Calculated properties

Within DFT (r2SCAN), InRh2 [Pnma] is found to have a compression modulus of 192 GPa. Within r2SCAN+rVV10, Sr3Ge2O7 [I4/mmm] is found to have a compression modulus of 158 GPa. Within DFT (r2SCAN), SnLa2CaO6 [R-3] is found to have a compression modulus of 111 GPa. Ni12CuGe3 [P4/mmm] was studied in DFT (r2SCAN), where its compression modulus equals 211 GPa.